Crystal; Symmetry; Theory; Remark; Formation energy [eV/atom]
CsAuZnTeSe; #12; LDA; doubtful: it includes the strain energy of another functional's geometry; -0.59
Mg3HgTe4; R3m; AM05; doubtful: it includes the strain energy of another functional's geometry; -0.65
HfV2C2; #166; OFR2; -; -0.69
Ti2SiO6; #162; MACE-MPA-0 (machine-learned potential); -; -2.85
SrHg2Sn2; I4/mmm; LAK; doubtful: it includes the strain energy of another functional's geometry; 0.02
Ti3MoAl2; #164; PBEsol; -; -0.38
antiperovskite Ba3SnO; #221; SCAN; -; -1.63
HfTaNb4N6; #187; HSE06; -; -1.31
Y4O4IBr3; Cm; rVV10; -; -3.13
LiGe2H3O5; #1; HSE06; -; -1.24
HfNb2Ru3N6; #149; LDA; -; -0.71
In6GaP4As3; #160; r2SCAN; -; -0.38